Gd2GaAlO6 (R-3) was studied in r2SCAN+rVV10, where its net moment equals 0.0 μB per atom.
Within r2SCAN+rVV10, FMn₂O₃ (Cmcm, orthorhombic) is found to have a net moment of 0.0 μB per atom.
Within HSE06, KO₂Ta (P6₃/mmc, hexagonal) is found to have a net moment of 0.0 μB per atom.
Within r2SCAN, AsBaCd (C2/m, monoclinic) is found to have a net moment of 0.0 μB per atom.
HfLa₃Sb₅ (P6₃/mcm, hexagonal) was studied in r2SCAN+rVV10, where its net moment equals 0.0 μB per atom.
CsPdAuCl6 (F-43m) was studied in r2SCAN+rVV10, where its net moment equals 0.0 μB per atom.
Within r2SCAN, Al₁₇Mo₄S₃₂ (P-4m2, tetragonal) (remark: the magnetic order is undecided) is found to have a net moment of 0.0 μB per atom.
Within r2SCAN, EuF₇HfLi (Cmcm, orthorhombic) (remark: the magnetic order is undecided) is found to have a net moment of 0.7 μB per atom.
FeKLa₂O₄ (P-3m1, trigonal) was studied in r2SCAN+U, where its net moment equals 0.0 μB per atom.
Within HSEsol, Br₅CsSn₂ (I4/mcm, tetragonal) is found to have a net moment of 0.0 μB per atom.
Within r2SCAN, HgRhF6 (R-3) (remark: the magnetic order is undecided) is found to have a net moment of 0.0 μB per atom.
GeLaMg (P4/nmm, tetragonal) was studied in r2SCAN, where its net moment equals 0.3 μB per atom.
Within PBE, ordered Ta₀.₅Nb₀.₅NiB (Pmc2₁, orthorhombic) is found to have a net moment of 0.0 μB per atom.
Within HSE06, GaLuS₂ (P6₃/mmc, hexagonal) is found to have a net moment of 0.0 μB per atom.
Within r2SCAN+U, MnFeO3 (R-3) (remark: the magnetic order is undecided) is found to have a net moment of 0.0 μB per atom.
CuPd₂Pt (P4/nmm, tetragonal) was studied in r2SCAN (remark: the magnetic order is undecided), where its net moment equals 0.1 μB per atom.
Within PBE, LaScIr (P4/nmm) is found to have a net moment of 0.0 μB per atom.
CsFeMgS₂Se (Cmcm, orthorhombic) was studied in r2SCAN+rVV10, where its net moment equals 0.0 μB per atom.
Within r2SCAN+rVV10, Ba2HgP2 (Cmc21) is found to have a net moment of 0.0 μB per atom.
CrLiSe₂ (P-3m1, trigonal) was studied in PBE, where its net moment equals 0.8 μB per atom.
Within r2SCAN, U₂V (P6/mmm, hexagonal) is found to have a net moment of 0.0 μB per atom.
Within r2SCAN+rVV10, Ba₄InSbTe₄ (P3m1, trigonal) is found to have a net moment of 0.0 μB per atom.
Within r2SCAN, SrAg4In (P-6m2) is found to have a net moment of 0.0 μB per atom.
Within r2SCAN, Li2SiAs2 (C2/c) is found to have a net moment of 0.0 μB per atom.
Within r2SCAN+U, CoF₆KPd (P2/m, monoclinic) is found to have a net moment of 0.0 μB per atom.
Within PBE, As₂O₉Th₂ (C2/m, monoclinic) is found to have a net moment of 0.0 μB per atom.
Within r2SCAN, CaHf₄O₉ (I-4, tetragonal) is found to have a net moment of 0.0 μB per atom.
HgO₆Sb₂ (P-31m, trigonal) was studied in r2SCAN, where its net moment equals 0.0 μB per atom.
Within r2SCAN+rVV10, ordered Ac₂Te₂.₅S₀.₅ (P2₁/m, monoclinic) is found to have a net moment of 0.0 μB per atom.
Within r2SCAN+rVV10, ordered K₀.₅Na₀.₅AlS₂ (P2₁, monoclinic) is found to have a net moment of 0.0 μB per atom.
Cl₃Er (C2/m, monoclinic) was studied in r2SCAN (remark: 4f moments left out), where its net moment equals 0.0 μB per atom.
ordered LaI₂.₂₅Br₀.₇₅ (Pm, monoclinic) was studied in PBEsol, where its net moment equals 0.0 μB per atom.